Calculations on an O atom (bonded to 1 In and 2 Ga; 2.66 Å from the defect) at interstitial H (charge -1; as a hydroxyl; nearest metals Ga at 2.4 Å, In at 2.6 Å, Ga at 2.9 Å, Ga at 3.0 Å and Ga at 3.1 Å) in amorphous oxide of In and Ga in the atomic ratio 1:1 with r2SCAN (remark: such values missed their lab check; a learned potential made the glass; metals trap two of the electrons, and in HSE06 such forms are almost never as stable as charge +1; includes a lasting rearrangement of the glass) yield a quadrupole coupling C_Q of ¹⁷O of 4.48 MHz and a field-gradient asymmetry η of 0.52.

Calculations on the gas-phase dissociative electron attachment e⁻ + MoCp → Mo + Cp⁻ with PBE0-D3(BJ)//ωB97X-D3(BJ) (remark: not checked against measurements) yield a thermochemical threshold energy at 0 K of 0.47 eV.

Calculations on the electron-induced heterolysis Sc(OH)2 → Sc(OH)⁺ + OH⁻ in the gas phase with CCSD(T)//ωB97X-D3(BJ) (remark: not checked against measurements) yield a thermochemical threshold energy at 0 K of 9.92 eV.

Calculations on the gas-phase ion-pair formation e⁻ + Hf(tBu)(OMe)3 → Hf(OMe)3⁺ + tBu⁻ + e⁻ with r2SCAN-D4//ωB97X-D3(BJ) (remark: not checked against measurements) yield a thermochemical threshold energy at 0 K of 8.83 eV.

Calculations on an unsupported (11-20) slab of corundum-type α-Ga2O3 (space group R-3c) containing 2 cation layers (clean slab, indexed to a 5.0 × 5.0 × 13.4 Å bulk cell) with one-shot HSE06 on r2SCAN+rVV10 orbitals and geometries (remark: not checked against measurements; it may have no barrier to the lower form; only metastable; the k-mesh can miss a band edge) yield an electron affinity (from the bulk band edge, mean of both faces) of 4.53 eV.

With r2SCAN+rVV10, we obtain for Si-doped tetragonal Hf0.5Zr0.5O2 (P42/nmc) with 6.25% of the cation sites substituted (ε_xx = ε_yy = -2% referred to the polar phase's (111) plane, this phase's own lowest-energy orientation, one SQS realization, Hf15Zr15Si2O64) (remark: not checked against measurements; the tetragonal cell is distorted, and is tetragonal only on average) a mean optical permittivity of 4.77.

With r2SCAN, we obtain for a free-standing 1.73 nm thick (100) film of Ir [Fm-3m] (9 atomic layers) (remark: not checked against measurements) an excess energy over the bulk crystal (0 K) of 0.319 eV/atom and an excess energy per nominal surface area (0 K) of 3.10 J/m².

Calculations on an O atom (bonded to 3 In and 1 Zn; 3.00 Å from the defect) at an O vacancy holding two H (charge 0; as two H on metals; the missing O was bonded to 3 In and 1 Zn; nearest metals Zn at 1.9 Å, In at 2.1 Å, In at 2.2 Å, In at 2.7 Å and Zn at 3.2 Å) in amorphous oxide of In and Zn in the atomic ratio 1:1 with r2SCAN (remark: not checked against measurements; a learned potential made the glass; with the core hole its sign may differ) yield an initial-state O 1s binding-energy shift (relative to its element's mean in the defect-free film) of 0.16 eV and an initial-state O 1s binding-energy shift (relative to the same atom without the defect) of 0.17 eV.

Calculations on the gas-phase dissociative electron attachment e⁻ + SeH(iPr) → SeH + iPr⁻ with PBE0-D3(BJ)//ωB97X-D3(BJ) (remark: not checked against measurements) yield a thermochemical threshold energy at 0 K of 2.90 eV.

Calculations on an antiparallel bilayer of PtS2 on H-MoTe2 with its upper layer shifted 5/12 of the cell's long diagonal from AbA AcB stacking (sites lettered from the bottom, anions in capitals, strained to a common lattice, AbA BaC is at 1/3) with r2SCAN+rVV10 (remark: not checked against measurements) yield an energy relative to AbA BaC stacking of 11.88 meV per unit cell, an interlayer spacing between the facing atomic planes of 3.327 Å and an electrostatic potential step (vacuum above minus below) of -250.6 mV.

With LAK ΔSCF on r2SCAN geometries, we obtain for an O atom (of a hydroxyl; neighbours In at 2.16 Å (which has 5 O), In at 2.33 Å (5 O), In at 2.34 Å (6 O); H at 0.967 Å; 0.97 Å from the defect) at interstitial H (charge +1; as a hydroxyl; nearest metals In at 2.7 Å, In at 2.7 Å, In at 2.7 Å, In at 2.8 Å and In at 2.9 Å) in amorphous In2O3 (remark: a learned potential made the glass; without the cell's charged background, about 0.2 eV higher per unit of positive charge) a core-level O 1s binding-energy shift (relative to its element's mean in the defect-free film) of 1.65 eV.

Calculations on the gas-phase reaction SnH3I → SnH3 + I with r2SCAN-D4//PBE0-D3(BJ) yield a bond dissociation enthalpy at 298 K of 263.2 kJ/mol.

Calculations on Al2O3 [R-3c] (α-Al2O3 structure type, compressed along [10-10] under uniaxial stress conditions) with r2SCAN yield a true compressive stress (at 12% compressive strain) of 68.4 GPa, a true compressive stress (at 14% compressive strain) of 83.4 GPa, a true compressive stress (at 16% compressive strain) of 99.8 GPa and a true compressive stress (at 18% compressive strain) of 117.8 GPa.

Calculations on an adlayer of N(CH3)2 on Al-terminated RuAl(100) (1.07 nm² cell) with RPBE//rev-vdW-DF2 (remark: not checked against measurements; a forced packing, past saturation; the program warned about an electronic state) yield a mean formation energy per adsorbate (7.4 per nm², against CH4(g), NH3(g) and H2(g)) of 3.90 eV.

Calculations on pseudomorphic Pt on the bare Ti-face of TiN(111) with r2SCAN+rVV10 yield a biaxial misfit strain (positive if stretched) (against its own fcc (111)) of 7.6 %.

With rev-vdW-DF2//r2SCAN+rVV10, we obtain for the reaction 1/2 Cl2(g) → Cl(surface) on Mo(110) with 3.6 × 10¹⁴ Cl atoms/cm² adsorbed onto its 0.5 ML (2×1) phase of threefold-hollow O (1.12 nm^2 surface supercell) (remark: r2SCAN+rVV10 missed its lab check; a rebuilt layer, which a real surface needn't reach) a mean reaction energy (from zero up to this coverage) of -2.43 eV.

Calculations on missing O atom near the interface of an Al2O3 film on Al0.25Ga0.75N(0001) (1.1 Å into the amorphous Al2O3 from interface 1, the Ga face, (0001), of Al0.25Ga0.75N against Al2O3, total charge +1, reaction: H in the O vacancy → the vacancy + H on a nearby anion) with HISS (remark: one path at one site in one model; no saddle lies above both ends; not checked against measurements) yield a forward barrier of 2.44 eV.

With HSE06 ΔSCF on r2SCAN geometries, we obtain for an O atom (neighbours Zn at 2.04 Å (which has 4 O), In at 2.15 Å (5 O), In at 2.18 Å (5 O), In at 2.26 Å (6 O)) in amorphous oxide of In and Zn in the atomic ratio 1:3 (defect-free, melt-quenched sample 4) (remark: not checked against measurements; a learned potential made the glass) a core-level O 1s binding-energy shift (relative to its element's mean in the defect-free film) of 0.62 eV.

Calculations on the reaction PH3(g) → PH2* + H* (dissociative adsorption) at facing atoms of two dimer rows (bare Si and bare Si) on unpassivated, adsorbate-free Si(001) surface, 2×1 (periodic surface cell, 2.36 nm²) with r2SCAN+rVV10 (remark: a state with two lone dangling bonds may have a lower, spin-polarized form) yield a length of the new P-Si bond in the product of 2.27 Å and a length of the new H-Si bond in the product of 1.49 Å.

With harmonic transition-state theory on RPBE//rev-vdW-DF2, we obtain for I abstraction from adsorbed SiIOC(CH3)(CHC(CH3)(O)), giving SiOC(CH3)(CHC(CH3)(O))* + I*, on Co/Si-terminated CoSi(100) a log10 of the backward rate constant in s⁻¹ (300 °C, per site at unit coverages) of 7.9.

With transition-state theory on HSE06-D3(BJ)//r2SCAN+rVV10, we obtain for MoCl5 adsorbed on a full inhibitor layer of tris(dimethylamino)(methyl)silane (bound by SiMe(NMe2)3 + H* → SiC5H15N2* + C2H7N; 1.4 per nm²), less one molecule per cell, on OH-terminated amorphous SiO2 (4.1 OH nm⁻²) (surface cell area 1.45 nm², p = 10 Pa) (remark: not checked against measurements; one patch of a glass that a learned potential made; the slab has a lower form; with estimated vibrations) a log10 of the equilibrium fractional coverage by the intact molecule, ignoring reactions (400 °C) of -4.7.

Calculations on adsorbed NO on Pt(111) with optB88-vdW//rev-vdW-DF2 (remark: the same calculation in rev-vdW-DF2 missed its lab check) yield an adsorption energy (negative if bound) of -1.98 eV and a formation energy (against NH3(g), H2O(g) and H2(g)) of 2.12 eV.

With LAK on r2SCAN geometries, we obtain for an O atom (bonded to 1 In, 1 Ga and 1 Zn; 2.83 Å from the defect) at an O vacancy holding one H (charge -1; as H on metal; the missing O was bonded to 2 In, 1 Ga and 1 Zn; nearest metals Zn at 1.9 Å, In at 2.0 Å, In at 2.5 Å, Ga at 2.6 Å and Zn at 3.2 Å) in In-Ga-Zn oxide (amorphous, 2:1:2 metal atomic ratio) (remark: such values missed their lab check; a learned potential made the glass; metals trap two of the electrons, and in HSE06 such forms are almost never as stable as charge +1) a quadrupole coupling C_Q of ¹⁷O of 4.48 MHz.

With r2SCAN+rVV10, we obtain for one Bi atom on free-standing monolayer h-BN with a four-atom hole (one N and its three neighbours) whose 6 rim atoms each carry one H (where it lands) a Bader charge of Bi of 0.05 e, a Hirshfeld moment of Bi of 2.73 μB, a net spin moment of 3 μB, a shortest Bi-H distance of 3.17 Å and a shortest Bi-B distance of 3.63 Å.